1. NaCaTaO4 in Cmcm: r2SCAN cohesion energy calculated with SO coupling 6.10 eV atom⁻¹
2. HfVIrAl in F-43m: r2SCAN cohesion energy calculated with SO coupling 6.00 eV atom⁻¹
3. C6H18O6OsP3S6 in C2/c: r2SCAN+rVV10 cohesion energy calculated with SO coupling 4.07 eV atom⁻¹
4. Ru2HfSi in Fm-3m: r2SCAN cohesion energy calculated with SO coupling 6.57 eV atom⁻¹
5. RbK2PtO2 in Pnnm: r2SCAN cohesion energy calculated with SO coupling 3.30 eV atom⁻¹
6. RbLiHfS3 in Cmcm: r2SCAN cohesion energy calculated with SO coupling 4.58 eV atom⁻¹
7. PtSO4 in Cc: r2SCAN+rVV10 cohesion energy calculated with SO coupling 4.30 eV atom⁻¹
8. K2CuTaS4 in Fddd: r2SCAN+rVV10 cohesion energy calculated with SO coupling 4.50 eV atom⁻¹
9. MgTa2S4 in Imm2: r2SCAN cohesion energy calculated with SO coupling 5.39 eV atom⁻¹
10. IrHCl6 in C2/m: r2SCAN+rVV10 cohesion energy calculated with SO coupling 2.68 eV atom⁻¹
11. YWO4Cl in C2/m: r2SCAN cohesion energy calculated with SO coupling 6.30 eV atom⁻¹
12. K4OsO5 in C2: r2SCAN cohesion energy calculated with SO coupling 4.08 eV atom⁻¹
13. Rb2LiIrH6 in P-3m1: r2SCAN cohesion energy calculated with SO coupling 2.87 eV atom⁻¹
14. Ta(O2)F5 in Imm2: r2SCAN+rVV10 cohesion energy calculated with SO coupling 4.80 eV atom⁻¹
15. Na6HfO5 in I4mm: r2SCAN cohesion energy calculated with SO coupling 4.31 eV atom⁻¹
16. OsCl4 in Cmmm: r2SCAN+rVV10 cohesion energy calculated with SO coupling 3.36 eV atom⁻¹
17. MnOs2O8 in P-1: r2SCAN+rVV10 cohesion energy calculated with SO coupling 5.10 eV atom⁻¹
18. RbFeHfS3 in P-1: r2SCAN cohesion energy calculated with SO coupling 4.79 eV atom⁻¹
19. K2TaCl6 in I4/mmm: r2SCAN+rVV10 cohesion energy calculated with SO coupling 3.89 eV atom⁻¹
20. PtPS in Pbcn: r2SCAN+rVV10 cohesion energy calculated with SO coupling 4.65 eV atom⁻¹
21. Ni2PtS6 in C2/m: r2SCAN+rVV10 cohesion energy calculated with SO coupling 4.09 eV atom⁻¹
22. WO3 in P-42_1m: r2SCAN cohesion energy calculated with SO coupling 6.32 eV atom⁻¹; vs experimental value: WO3 (P21/c): cohesive energy = 2439.8 kJ/mol (standard enthalpy of atomisation at 298 K)
23. RbLi2OsCl8 in P-1: r2SCAN+rVV10 cohesion energy calculated with SO coupling 3.29 eV atom⁻¹
24. CuTaO3 in Pnma: r2SCAN cohesion energy calculated with SO coupling 6.20 eV atom⁻¹